## OH,H-passivated AlN(10-10) (1 OH per outermost Al, 1 H per outermost N), recoil ejection of Al(OH) from the surface, kick along the outward normal to the group Al(OH) as a whole, which has 3 Al-N bonds to the surface and whose Al lies 2.16 Å below the highest atom, 0.93 nm² cell at 0 K, one trajectory after a recoil of 15.55 eV
r²SCAN molecular dynamics results
maximum restoring force on Al(OH): 6.62 eV/Å
Δz of Al(OH) at F_max: 0.960 Å
ejection angle from the surface normal as the Al(OH) clears the surface: 42 degrees
surface-parallel component of the Al(OH) translational energy at escape: 0.76 eV
E_kin (rot. + vib.) of the outgoing Al(OH) as it escapes the surface: 0.06 eV
Ek(slab) when the Al(OH) gets clear of the surface: 2.95 eV